With DD-PBE0 on HSE06 geometries, we obtain for the Ta_Ga defect in beta-gallium oxide (charge +1, spin 1/2, on the Ga site with 6 O at a mean 2.00 Å, about Cs symmetry, nucleus: Ta with 6 O at 1.97 to 2.14 Å, part of the defect and with the most spin) (remark: transition-metal guests' couplings missed their lab check; sensitive to the k-mesh; rough, as it's sensitive to the k-mesh; the orbital term is left out, and may be large; the isotropic part lacks core polarization) a tantalum-181 axial hyperfine constant (A∥ − a)/2 of -75.0 MHz. With PBEsol on HSE06 geometries, we obtain for the Os_Si defect in α-quartz silica in #154 (charge -1, spin 3/2, about C2 symmetry, nucleus: O with 2 Si at 1.61 to 1.63 Å, 3.47 Å from the atom with the most spin, mean of 2 alike) a ¹⁷O isotropic hyperfine coupling constant of 0.62 MHz, an anisotropic ¹⁷O hyperfine coupling constant b (A∥ = a + 2b) of -0.21 MHz, an eQV_zz/h at the ¹⁷O nucleus of -5.51 MHz and a site spin magnetisation (Voronoi-cell integration) of 0.001 electrons.